Computed values

1. amorphous Ga-Zn oxide (Ga:Zn = 5:1), O atom (bonded to 2 Ga and 1 Zn; 3.86 Å from the defect) at an O vacancy holding one H (charge -1; as H on metal; the missing O was bonded to 3 Ga; nearest metals Ga at 1.8 Å, Ga at 1.8 Å, Ga at 1.9 Å, Zn at 3.6 Å and Ga at 3.6 Å): LAK on r2SCAN geometries (remark: such values missed their lab check; a learned potential made the glass; metals trap two of the electrons; the sign means little, as η is near 1) ¹⁷O NMR quadrupolar coupling parameter C_Q -4.72 MHz
2. monoclinic P21/c phase of HfO2 with 3.12 cat.% Sr, a compensating O-vacancy site fraction of 1.56% and an uncompensated one of 3.12%, fully relaxed, single Hf31SrO61 SQS: HSE (remark: not checked against measurements) mean static k value at fixed strain 17.3, mean high-frequency relative permittivity 4.54, smallest principal static relative permittivity, strain-clamped 14.6, intermediate principal component of the static permittivity tensor (clamped) 17.9, largest eigenvalue of the static dielectric tensor at fixed strain 19.3
3. Ni(111) with 1.2×10¹⁴ Br/cm² on its terrace, etch step *NiBr + *Br → NiBr2(g) (the Ni is an adatom, and takes Br from the terrace), surface area of 0.83 nm² per cell: transition-state theory on r2SCAN+rVV10 (remark: not checked against measurements; a higher saddle may lie on the way; the products lie above the transition state) log10 of the rate constant for crossing the barrier (in s⁻¹) at 25 °C 11.0, log10 of the rate constant for crossing the barrier (in s⁻¹) at 250 °C 11.7, log10 of the rate constant for crossing the barrier (in s⁻¹) at 600 °C 12.0
4. adsorbed O on the stepped (211) face of Rh, 1.4 O atoms per nm², energetically preferred site: rev-vdW-DF2 frozen-host frequency of the lowest-lying of the three vibrational modes of the oxygen atom 124 cm^-1, vibrational wavenumber of O in the frozen host (intermediate mode of three) 460 cm^-1, ν_max(O) (highest of 3 modes, fixed host) 535 cm^-1
5. monoclinic hafnium oxide, Cu interstitial neighboring Mg replacing Hf, charge 0, spin 1/2, about C1 symmetry, nucleus: O with 1 Cu at 1.90 Å, 2 Hf at 2.08 to 2.16 Å and 1 Mg at 2.27 Å, 1.9 Å from the atom with the most spin: r2SCAN on HSE06 geometries (remark: in a test radical the isotropic part was over 25% off the all-electron value) ¹⁷O A_iso -38.2 MHz, anisotropic ¹⁷O hyperfine coupling constant b (A∥ = a + 2b) -18.6 MHz
6. β-Si3N4(0001) with 6.0 OH and 6.0 NH per nm², band of the bend of NH bonded to two Si (mixed with the antisymmetric Si-N stretch of NH bonded to two Si; 2 modes per cell) at the reacting site after the step O-H* + HfCl4 → O-HfCl3* + HCl, 1.5 nm² cell: GGA-PBEsol (remark: not checked against measurements; the product may have lower forms; rough, from few k-points) total in-plane IR intensity per cell (both components added) 680 km/mol
7. a 2-atom Re cluster on monolayer 1T-PtSe2, lowest flat-lying form: r2SCAN+rVV10 smallest Re-Re separation within the cluster 2.12 angstrom, shortest interatomic distance to Se in the surface 2.43 angstrom, sum of the Bader charges of the cluster atoms 0.60 e, m_s of the cluster (Hirshfeld, net) 0.6 μ_B, adhesion energy relative to the free cluster frozen in its supported geometry (positive = bound) 2.97 eV
8. GaSb (F-43m) with C on 6.25% of the Sb sites (1.1×10²¹ cm⁻³), periodic array of neutral dopants, at the undoped r2SCAN+rVV10 lattice, no spin-orbit coupling: TASK on r2SCAN geometries (remark: not checked against measurements) Ω_cell × rms hole–dopant matrix element M_kk′ for k and k′ 0.73 Å⁻¹ apart at 0.32 eV from the band edge 120 eV Å³
9. H interstitial near the amorphous HfO2/amorphous In2O3 interface, z = 0.6 Å into a-In2O3 (z = 0 at interface 1), nearest bonded atoms 1 O at q = +1, 2 Hf and 1 In at q = -1: HSE (remark: one site in one model; one charge is only metastable; its depth differs with its charge; this method missed its lab check) +1/-1 trap level above the valence band edge of amorphous HfO2 3.56 eV, energy from the +1/-1 transition level up to the amorphous HfO2 CBM 2.00 eV
10. α-cristobalite SiO2(101) with 4.9 single silanols per nm², band of the symmetric C-H stretch of CH3 bonded to C (one mode per cell) at the reacting site after the step O-SiMe3* + ZnEt2 → O-ZnEt* + SiMe3Et (earlier: SiMe3(NMe2) binds at O-H and loses NMe2 as HNMe2), 1.6 nm² cell: r2SCAN+rVV10 (remark: the product may have lower forms) bond length averaged over the stretching bonds 1.095 angstrom, longitudinal interatomic force constant (Cartesian IFC) of the bond 29.2 eV/Å²
11. P at the Ag Σ11 (113) symmetric tilt GB with [1-10] tilt axis (fcc), one solute per 0.70 nm² of boundary area: r²SCAN (remark: not checked against measurements) surface binding energy of the solute relative to a substitutional site in bulk Ag, negative for binding, at the most stable site on either fracture surface -0.78 eV
12. amorphous In-Zn mixed oxide with a molar In-to-Zn ratio of 1:2, Zn atom (bonded to 5 O; to 4 O without the defect; 3.44 Å from the defect) at an O vacancy (charge +2; the missing O was bonded to 2 In and 2 Zn; nearest metals Zn at 2.2 Å, In at 2.5 Å, Zn at 2.6 Å, In at 2.6 Å and Zn at 3.3 Å): LAK on r2SCAN geometries (remark: such values missed their lab check; a learned potential made the glass) C_Q (e²qQ/h) of ⁶⁷Zn -7.8 MHz
13. isolated Y adatom on clean anatase TiO2(101): rev-vdW-DF2 (remark: the same calculation in r2SCAN+rVV10 missed its lab check on barriers; the adatom is metastable, as it's lower once it enters or rearranges the surface; it may sink or react before it hops; the saddle lies beneath the surface) second-lowest directional hopping barrier for surface diffusion 2.955 eV
14. SiCl4 adsorbed on the CH3-precovered, Si-terminated C54-TiSi2(111) surface (8.8 CH3/nm²), in-plane cell area 1.36 nm²: optB88-vdW//rev-vdW-DF2 (remark: the same calculation in rev-vdW-DF2 missed its lab check on clean surfaces; the surface itself rearranges; may include a further rebuilding of the surface) adsorption energy E_ads (negative = bound) -0.49 eV, weakening of adsorption relative to the clean surface (positive if weaker) 0.00 eV
15. hexagonal Ti2AlC (P6_3/mmc, no. 194), MAX phase, uniaxial tension along [10-10], all other stress components relaxed: r²SCAN (remark: not checked against measurements; in r2SCAN an instability sets in before the peak) engineering strain corresponding to the ideal tensile strength 20 %
16. cubic diamond (carbon), Be at a substitutional site neighboring Be at a substitutional site, charge +1, spin 1/2, about Cs symmetry, nucleus: C with 3 C at 1.50 to 1.57 Å and 1 Be at 1.60 Å, 4.06 Å from the atom with the most spin: HSE smallest-magnitude principal value of the ¹³C hyperfine tensor 14.7 MHz, A(¹³C) principal value (second largest in magnitude) 15.6 MHz, A(¹³C) principal value (largest in magnitude) 44.9 MHz, core-polarization contribution to the ¹³C isotropic hyperfine coupling constant -10.9 MHz
17. non-crystalline In–Ga–Zn oxide with [In]:[Ga]:[Zn] = 2:3:1, O atom (bonded to 1 In, 1 Ga and 1 Zn; 2.04 Å from the defect) at interstitial H (charge +1; as a hydroxyl; nearest metals In at 2.5 Å, In at 2.6 Å, In at 2.8 Å, In at 2.9 Å and Ga at 3.1 Å): r²SCAN (remark: not checked against measurements; a learned potential made the glass; without the cell's charged background, about 0.2 eV higher per unit of positive charge; with the core hole its sign may differ) O 1s binding energy shift in the initial-state approximation, relative to the O mean in the pristine film -0.50 eV, ΔE_B(O 1s, initial state) with respect to the same site in the defect-free cell 0.24 eV
18. clean GaAs(110) surface, S atom (in F3S, which has no bond to the surface; bonded to 3 F) of reacted SF6 (split into F3S (with no bond to the surface) and 3 × F (on Ga)), coverage 0.74 × 10¹⁴ cm⁻²: r2SCAN+rVV10 (remark: other products may be lower) shortest S-F bond distance 1.53 angstrom, largest bonded S–F distance 1.57 angstrom, height h above the top non-H atom of the adsorbate-free slab 1.4 angstrom
19. layered hexagonal (held flat) AlN with Ca on 6.25% of the cation sites and compensating vacancies on 2.08% of the N sites, stress-free, one quasi-random Al45Ca3N47 cell: LDA (remark: not checked against measurements) a-axis length 3.319 angstrom, unit-cell dimension along the c axis 4.151 angstrom
20. cubic CoAl (cobalt aluminide) (Pm-3m, no. 221), cleavage on the (211) plane: r²SCAN (remark: this method missed its lab check; leaves out plastic flow and lattice trapping) Griffith fracture toughness K_Ic (min. over crack front orientations) 1.43 MPa m^0.5, highest mode-I Griffith critical stress intensity K_G among all crack-front directions 1.45 MPa m^0.5
21. slab of Pca2_1 Hf0.5Zr0.5O2(111) in contact on both sides with the (111) surface of short-circuited platinum electrodes, 6 cation planes thick, ordered alloy, fcc Pt strained to fit the film, abrupt single-domain model, polarization counted from cubic fluorite, polarized from bottom to top, with one O vacancy just under cation plane 6 from the bottom (by its place in the cubic fluorite), on a site that is fourfold in the bulk, one per 45 Å², neutral cell, planes counted from the interface that the polarization points away from: r2SCAN+rVV10 (remark: not checked against measurements; an electrode reconstructed) layer-resolved defect-induced band shift vs. E_F (cation layer 1) -0.14 eV, layer-resolved defect-induced band shift vs. E_F (cation layer 2) -0.24 eV, layer-resolved defect-induced band shift vs. E_F (cation layer 3) -0.37 eV, layer-resolved defect-induced band shift vs. E_F (cation layer 4) -0.49 eV, layer-resolved defect-induced band shift vs. E_F (cation layer 5) -0.67 eV, layer-resolved defect-induced band shift vs. E_F (cation layer 6) -0.26 eV
22. P21/c HfO2 with 6.25% of the cations replaced by Mg, charge-balanced by O vacancies at 3.12% site concentration, in-plane lattice fixed to the polar phase's (111) plane at +2% biaxial strain, most stable orientation of this phase, one Hf30Mg2O62 special quasirandom structure: HSE06 on r2SCAN+rVV10 geometries (remark: not checked against measurements) HOMO energy relative to the polar Pca2_1 film, anion-aligned -0.11 eV, conduction-band offset relative to the polar Pca21 film (anion-aligned) -0.22 eV
23. clean Al(111) + 14.5 H/nm², recoil ejection of AlH from the surface, 4.146 eV kick of the AlH group as a whole away from the surface along its normal, attached through 3 Al-H bonds, Al 1.58 Å below the topmost atom, 0.83 nm² cell at 0 K, one trajectory, fragment = kicked atoms with any co-departing ligands, minus dropped ones: r2SCAN molecular dynamics M_frag (atomic spheres) at 116.72 fs 0.12 μ_B, M_frag (atomic spheres) at 141.55 fs 0.02 μ_B
24. heavily selenium-doped 3C-SiC (F-43m, doping concentration 3.0×10²¹ cm⁻³, 6.25% C-site substitution), periodic dopants in charge state q = 0, undoped lattice parameters from r2SCAN, w/o SOC: TASK on r2SCAN geometries (remark: not checked against measurements) rigid-band Fermi level above the CBM of the pristine host at the same electron density 1.512 eV, electronic density of states at E_F from the undoped band structure, rigidly filled with the same number of conduction electrons 7.5e+21 per eV per cm³